When the (001) InGaBi$_2$ surface (#137) (4.9 Å thick film) is calculated with rSCAN (remark: doubtful), the density of states within about 0.2 eV of the Fermi energy is 0.332 states/eV per atom.

When substitutional vanadium on the Si site (site 1 of 2) in ZrSi$_5$N$_8$ (#82) (substitution level 1/10) is calculated with WC (remark: doubtful: it includes the strain energy of another functional's geometry), the substitutional energy is 1.1 eV.

We ran PBE on Ge$_3$Si$_3$N$_8$ (#9) and found that its ΔH$_f$ is -0.5 eV/atom.

We ran PBEsol on a thin (10-10)-oriented layer of GeTe (~7 Å thick, outermost Te replaced by Se) and found that its avg. NN distance r$_{NN}$ is 2.737 Å, its geometric thickness (center to center of the outermost atoms) is 5.434 Å and its substituent–host nearest-neighbor distance in the film is 2.729 Å.

When VNiF (R3m) is calculated with LDA (remark: doubtful: it includes the strain energy of another functional's geometry), the ΔH$_f$ is -1.1 eV/atom.

We ran PBE on a neutral Si-site vacancy (VSi) (next to 2 Pt, 2 Si, 2 Ti and 3 Zr) in Zr$_2$TiPtSi$_4$ (#6) (32-atom supercell) (remark: doubtful: the average over energy may be far from the value at the Fermi level itself, and can even change the other way) and found that its density of states within about 0.4 eV of the Fermi energy is 0.563 states/eV per atom.

When the (001) Si-I surface (13.7 Å film with H-terminated surfaces) is calculated with PBE, the ionization potential is 4.9 eV.

We ran PBEsol on the (11-20) surface of ZrNbC2 (R-3m) (4.8 Å film) and found that its γ$_{surf}$ is 3.6 J m⁻².